Calculated properties

Task: estimate the HSE06+D3(BJ) result for C5H3ClN2O2 (P1) (8 GPa).
Answer: calculated direct band gap 3.343 eV

Q: What does DFT (PBEsol) give for Ba2AlGaSn2H2 (P3m1) (+1.5% uniaxial strain along [0001])?
A: The calculated direct band gap is 0.545 eV.

Q: What does DFT (PBEsol) give for HfSi5N8 (I-4)?
A: The calculated direct band gap is 3.424 eV.

Q: What does hybrid DFT (HSE06) give for ordered In0.375Ga0.625P0.75As0.25 (R3m)?
A: The calculated direct band gap is 1.103 eV.

Task: estimate the DFT (r2SCAN) result for PbZrO3 (lead zirconium oxide) (P21/m) (+2.4% axial strain along [010] at fixed cross-section).
Answer: calculated direct band gap 3.535 eV

Task: estimate the rVV10 result for ordered Hf0.25Zr0.75Se3 (Cm) (+1.5% [010] uniaxial strain).
Answer: calculated direct band gap 0.498 eV

Q: What does hybrid DFT (HSE06) give for alpha-sodium monouranate (sheared by +4.5% between the [010] and [100] axes)?
A: The calculated direct band gap is 3.889 eV and the harmonic average of the effective mass of holes over crystal directions is 3.225 mₑ.

Task: estimate the rVV10 result for Te4As3PS2 (Cm).
Answer: calculated direct band gap 0.390 eV

Q: What does HSE12s give for ordered AlP0.375Sb0.625 (P3m1)?
A: The calculated direct band gap is 0.641 eV.

Task: estimate the N12-SX result for Cs3Ag2I (P4/mmm) (-1.5% [100] uniaxial strain).
Answer: calculated direct band gap 1.311 eV

Task: estimate the hybrid DFT (HSE06) result for Ba3SrGe2O6 (P-3m1) (+1% biaxial strain in the (10-10) plane).
Answer: calculated direct band gap 3.076 eV, harmonic average of the effective mass of holes over crystal directions 0.931 mₑ, E_strain 0.820 meV/atom and average in-plane stress (tensile positive) 0.792 GPa

Q: What does HSE03 give for Al7PAs6 (R3m)?
A: The calculated direct band gap is 2.651 eV.